Simulation summary

With r²SCAN+rVV10, we obtain for the reaction O-[C3H9Si]* + InCp → O-In* + [C3H9Si]C5H5 (InCp = (cyclopentadienyl)indium) at a full inhibitor layer of (dimethylamino)trimethylsilane (bound by SiMe3(NMe2) + H* → SiC3H9* + C2H7N; 2.5 per nm²), less one molecule per cell, on amorphous HfO2 with 6.7 OH/nm² (supercell area of 1.19 nm²) (remark: one patch of a glass that a learned potential made) a transition-state Si–C distance (reacting atoms) of 2.07 angstrom, a transition-state In–O distance (reacting atoms) of 2.35 angstrom, a transition-state Si–O distance (reacting atoms) of 1.99 angstrom, a reacting indium–carbon distance at the transition state, shortest of 5 of 3.05 angstrom and a longest reacting In–C bond distance in the transition-state structure, of 5 of 3.77 angstrom.